Hf1 O4 V1 (space group C2/m) | r²SCAN+DMFT at 600 K with no U on the anions, paramagnetic, at long wavelengths | long-wavelength refractive index from DMFT 2.241
pseudobrookite CoTi2O5 | r²SCAN+DMFT at 600 K with no U on the anions, paramagnetic, at long wavelengths | long-wavelength refractive index from DMFT 2.27